First-principles data

r²SCAN on HSE06 geometries run on wurtzite AlN (space group P63mc), Sc on Al's site next to a vacancy of Al, charge -1, spin 1, about Cs symmetry, nucleus: N with 3 Al at 1.87 to 1.89 Å, with the most spin, mean of 2 alike finished: quadrupole coupling eQVzz/h of ¹⁴N = 5.04 MHz, net spin on the atom (in its Voronoi cell) = 0.767 electrons
r²SCAN on HSE06 geometries run on cubic BN, complex of a N vacancy and a H interstitial defect (V_{N}–Hᵢ), charge +1, spin 1/2, about C3v symmetry, nucleus: N with 4 B at 1.54 to 1.56 Å, 2.21 Å from the atom with the most spin, mean of 3 alike (remark: the sign means little, as η is near 1) finished: quadrupole coupling eQVzz/h of ¹⁴N = 0.23 MHz
r²SCAN on HSE06 geometries run on β-Si₃N₄, complex of a Ge-for-Si substitution and a P-for-Si substitution (GeSi–PSi), charge 0, spin 1/2, about C1 symmetry, nucleus: N with 1 P at 1.57 Å, 1 Si at 1.72 Å and 1 Ge at 2.02 Å, 2.02 Å from the atom with the most spin (remark: this charge is never the stable one) finished: quadrupole coupling eQVzz/h of ¹⁴N = -2.38 MHz, net spin on the atom (in its Voronoi cell) = 0.153 electrons